First-principles data

Task: estimate the r²SCAN+rVV10 result for LiGa6Si in Cmc21.
Answer: net magnetization 0.00 μ_B/atom

Task: estimate the r2SCAN meta-GGA result for ZrHf<sub>2</sub>O<sub>3</sub>N<sub>2</sub> in Cmcm, orthorhombic.
Answer: compression modulus 190 GPa